When the Cu + W system (two neutral atoms in free space) (lowest-lying state found, unrestricted orbitals) is calculated with scalar-relativistic r2SCAN, the number of spin-up minus spin-down electrons with the atoms 0.8 Å apart is 3, the number of spin-up minus spin-down electrons with the atoms 0.9 Å apart is 3, the number of spin-up minus spin-down electrons with the atoms 1 Å apart is 3, the number of spin-up minus spin-down electrons with the atoms 1.1 Å apart is 5, the number of spin-up minus spin-down electrons with the atoms 1.2 Å apart is 5 and the number of spin-up minus spin-down electrons with the atoms 1.3 Å apart is 5. We ran scalar-relativistic LDA on the Fe + I system (two neutral atoms in free space) (lowest-lying state found, unrestricted orbitals) (remark: unlike r2SCAN's) and found that its number of spin-up minus spin-down electrons with the atoms 0.35 Å apart is 3. We ran scalar-relativistic MP2 on the H + V system (two neutral atoms in free space) (lowest-lying state found, unrestricted orbitals) (remark: unlike r2SCAN's) and found that its number of spin-up minus spin-down electrons with the atoms 0.6 Å apart is 2. When an isolated pair of neutral P and Sb atoms (lowest electronic state found, spin-unrestricted) is calculated with scalar-relativistic r2SCAN, the number of spin-up minus spin-down electrons with the atoms 1.3 Å apart is 0.00, the number of spin-up minus spin-down electrons with the atoms 1.4 Å apart is 0.00, the number of spin-up minus spin-down electrons with the atoms 1.5 Å apart is 0.00, the number of spin-up minus spin-down electrons with the atoms 1.6 Å apart is 0.00, the number of spin-up minus spin-down electrons with the atoms 1.8 Å apart is 0.00 and the number of spin-up minus spin-down electrons with the atoms 2 Å apart is 0.00. We ran scalar-relativistic r2SCAN on the S + Cd system (two neutral atoms in free space) (lowest-lying state found, unrestricted orbitals) and found that its number of spin-up minus spin-down electrons with the atoms 0.6 Å apart is 0.00, its number of spin-up minus spin-down electrons with the atoms 0.7 Å apart is 0.00, its number of spin-up minus spin-down electrons with the atoms 0.8 Å apart is 0.00, its number of spin-up minus spin-down electrons with the atoms 0.9 Å apart is 0.00, its number of spin-up minus spin-down electrons with the atoms 1 Å apart is 0.00 and its number of spin-up minus spin-down electrons with the atoms 1.1 Å apart is 0.00. We ran scalar-relativistic r2SCAN on the Cd + Ba system (two neutral atoms in free space) (lowest-lying state found, unrestricted orbitals) (remark: spin-contaminated, so the true ground state's may differ) and found that its number of spin-up minus spin-down electrons with the atoms 0.6 Å apart is 0.00 and its number of spin-up minus spin-down electrons with the atoms 3.5 Å apart is 0.00. When the Rh + Ba system (two neutral atoms in free space) (lowest-lying state found, unrestricted orbitals) is calculated with scalar-relativistic MP2 (remark: unlike r2SCAN's), the number of spin-up minus spin-down electrons with the atoms 0.6 Å apart is 5 and the number of spin-up minus spin-down electrons with the atoms 0.8 Å apart is 1. We ran scalar-relativistic MP2 on the Tc + Ru system (two neutral atoms in free space) (lowest-lying state found, unrestricted orbitals) (remark: unlike r2SCAN's) and found that its number of spin-up minus spin-down electrons with the atoms 0.45 Å apart is 3, its number of spin-up minus spin-down electrons with the atoms 0.7 Å apart is 3, its number of spin-up minus spin-down electrons with the atoms 1.4 Å apart is 3 and its number of spin-up minus spin-down electrons with the atoms 1.5 Å apart is 3. We ran scalar-relativistic r2SCAN on an isolated pair of neutral B and Mg atoms (lowest electronic state found, spin-unrestricted) and found that its number of spin-up minus spin-down electrons with the atoms 0.3 Å apart is 3, its number of spin-up minus spin-down electrons with the atoms 0.35 Å apart is 3, its number of spin-up minus spin-down electrons with the atoms 0.4 Å apart is 3, its number of spin-up minus spin-down electrons with the atoms 0.45 Å apart is 3, its number of spin-up minus spin-down electrons with the atoms 0.5 Å apart is 3 and its number of spin-up minus spin-down electrons with the atoms 0.6 Å apart is 3. We ran scalar-relativistic ωB97M-V on the N + Rh system (two neutral atoms in free space) (lowest-lying state found, unrestricted orbitals) (remark: unlike r2SCAN's) and found that its number of spin-up minus spin-down electrons with the atoms 0.6 Å apart is 0.00. When an isolated pair of neutral N and Bi atoms (lowest electronic state found, spin-unrestricted) is calculated with scalar-relativistic Hartree-Fock (remark: unlike r2SCAN's), the number of spin-up minus spin-down electrons with the atoms 0.4 Å apart is 0.00, the number of spin-up minus spin-down electrons with the atoms 0.45 Å apart is 0.00 and the number of spin-up minus spin-down electrons with the atoms 0.5 Å apart is 0.00. We ran scalar-relativistic ωB97M-V on the Sr + Mo system (two neutral atoms in free space) (lowest-lying state found, unrestricted orbitals) (remark: unlike r2SCAN's) and found that its number of spin-up minus spin-down electrons with the atoms 0.3 Å apart is 2, its number of spin-up minus spin-down electrons with the atoms 1 Å apart is 0.00, its number of spin-up minus spin-down electrons with the atoms 1.4 Å apart is 2, its number of spin-up minus spin-down electrons with the atoms 1.5 Å apart is 2, its number of spin-up minus spin-down electrons with the atoms 1.6 Å apart is 2 and its number of spin-up minus spin-down electrons with the atoms 1.8 Å apart is 2.